DFT results

[rMS-RPBEl] C15 TiCr2: density of states within about 0.4 eV of the Fermi level = 0.642 states/eV per atom
[HSE03] MoGaO4 (I41md, No. 109), (110) surface, 9.2 Å thick film: net moment = 0.17 μB per atom
[rVV10] CuC2N3 (Cmcm): energy of formation = 0.24 eV per atom
[mBEEF] LaRhNP (P4/nmm, No. 129), (100) surface, 3.9 Å thick film (remark: doubtful: it includes the strain energy of another functional's geometry): surface energy = 1.08 J/m²
[r2SCAN] TiPt4S3Se7 (P3m1), I substituting for S (site 1 of 3), 1 in 9 (remark: doubtful: it includes the strain energy of another functional's geometry): substitution energy = 0.73 eV
[WC] BaSr2Pd (Cmcm, No. 63), (001) surface, 10.4 Å thick film (remark: doubtful: it includes the strain energy of another functional's geometry): surface energy = 0.39 J/m²
[PBEsol] Ta2O5 (Pmmn), Pt substituting for Ta, 12.5% Pt (remark: doubtful): net spin moment of the cell = 0.375 μB, largest spin moment on one atom = 0.106 μB
[r²SCAN+SOC] TaPd (P4/nmm), Lu substituting for Pd, 1 in 16: density of states within about 0.4 eV of the Fermi level = 0.664 states/eV per atom